Simulation summary

[PBEsol on HSE06 geometries] corundum (aluminium oxide), La_Al, charge +2, spin 1, about C1 symmetry, nucleus: Al with 6 O at 1.78 to 2.07 Å, 2.0 Å from the atom with the most spin, mean of 2 alike: quadrupole coupling constant C_Q(²⁷Al) = 5.71 MHz, spin density integrated over the atom's Voronoi cell = -0.005 electrons
[DFT-HSE06] wurtzite AlN (P63mc), interstitial H next to interstitial H, charge -1, spin 1/2, about C3v symmetry, nucleus: Al with 4 N at 1.87 to 1.90 Å and 1 H at 2.00 Å, 2.0 Å from the atom with the most spin, mean of 3 alike (remark: this charge is never the stable one): quadrupole coupling constant C_Q(²⁷Al) = -1.12 MHz, asymmetry of the EFG tensor = 0.40, spin density integrated over the atom's Voronoi cell = 0.002 electrons, spin-up minus spin-down s occupation in the atom's PAW sphere = -0.001 electrons, spin-up minus spin-down p occupation in the atom's PAW sphere = -0.003 electrons, d-orbital spin population in the atom's PAW sphere = 0.005 electrons